DFT results

At the r2SCAN+D3(BJ) level, monoclinic TiSn$_2$Pt$_2$Se$_{10}$ (space group C2/m, #12) (pressurized to 6 GPa) shows a density of states within about 0.4 eV of the Fermi level of 0.185 states/eV per atom.
At the r2SCAN-L level, B13P2 (space group R-3m) shows a density of states within about 0.4 eV of the Fermi level of 0.209 states/eV per atom.
At the HSE06+D3(BJ) level, tetragonal AuBF$_5$ (space group P4/n, #85) (remark: doubtful: differences from other cells or methods may come from unequal k-meshes, smearings or other settings) shows a density of states within about 0.4 eV of the Fermi level of 0.093 states/eV per atom.
At the HSE level, cubic WPd$_{12}$ (space group Im$\bar{3}$, #204) shows a density of states within about 0.4 eV of the Fermi level of 0.679 states/eV per atom, a shear modulus (Hill average) of 52.31 GPa, a Young's modulus (Hill average) of 141.7 GPa, an elastic constant C11 of 250.5 GPa, an elastic constant C12 of 118.7 GPa and an elastic constant C44 of 44.79 GPa.
According to r²SCAN, monoclinic Cd$_3$Zn$_3$SeTe$_5$ (space group P2/m, #10) (pressurized to 3 GPa) has a density of states within about 0.4 eV of the Fermi level of 0.323 states/eV per atom.
According to r²SCAN, rhombohedral Mo$_2$Ti$_3$Hf$_2$N$_7$ (space group R3m, #160) (with the lattice vectors of Cr$_2$Ti$_3$Hf$_2$N$_7$) has a density of states within about 0.4 eV of the Fermi level of 0.439 states/eV per atom.
At the OFR2 level, orthorhombic ordered Hf$_{0.5}$Ti$_{0.5}$Pd$_2$ (space group Cmmm, #65) shows a density of states within about 0.4 eV of the Fermi level of 0.591 states/eV per atom.
According to rev-vdW-DF2, Bi8TeSe3P2 (space group Pm) has a density of states within about 0.4 eV of the Fermi level of 0.447 states/eV per atom.
According to GGA-PBEsol, monoclinic ordered Mg$_{1.5}$Cd$_{0.5}$Hf$_2$Au$_3$ (space group Pm, #6) (remark: doubtful: the average over energy may be far from the value at the Fermi level itself, and can even change the other way) has a density of states within about 0.4 eV of the Fermi level of 0.601 states/eV per atom.
According to SOGGA11, Fe5Co2Ni (space group P42/mmc) has a density of states within about 0.4 eV of the Fermi level of 1.081 states/eV per atom, a spin polarisation near the Fermi level of -46.37 % and a largest spin moment on one atom of 2.554 μB.
According to GGA-PBEsol, orthorhombic Fe$_2$Pd$_6$Au (space group Fmmm, #69) (antiferromagnetic order between adjacent (100) planes) has a density of states within about 0.4 eV of the Fermi level of 1.048 states/eV per atom, a largest spin moment on one atom of 3.201 μB and an energy relative to the ferromagnetic start of 98.28 meV per Fe atom.
According to r²SCAN, orthorhombic WSi$_2$ (space group Pnma, #62) (biaxially strained by +1.6% in the (001) plane) has a density of states within about 0.4 eV of the Fermi level of 0.092 states/eV per atom, an energy relative to the unstrained cell of 9.909 meV/atom and a mean in-plane stress, positive in tension of 6.790 GPa.
At the r²SCAN level, tetragonal Sc$_6$TiV$_3$Ag$_2$ (space group I4mm, #107) (remark: not the ground state; doubtful) shows a density of states within about 0.4 eV of the Fermi level of 0.892 states/eV per atom, a spin polarisation near the Fermi level of -28.58 % and a largest spin moment on one atom of 2.827 μB.
At the vdW-DF-cx level, orthorhombic Pt$_3$Rh$_2$Al (space group Cmmm, #65) shows a density of states within about 0.4 eV of the Fermi level of 1.114 states/eV per atom.
At the LDA level, trigonal MnCo$_3$Ga$_2$ (space group P$\bar{3}$m1, #164) shows a density of states within about 0.4 eV of the Fermi level of 0.718 states/eV per atom, a spin polarisation near the Fermi level of 36.07 % and a largest spin moment on one atom of 2.715 μB.
According to GGA-PBEsol, orthorhombic AlMnSb$_2$O$_8$ (space group Cmmm, #65) has a density of states within about 0.4 eV of the Fermi level of 0.185 states/eV per atom, a spin polarisation near the Fermi level of 70.18 % and a largest spin moment on one atom of 3.563 μB.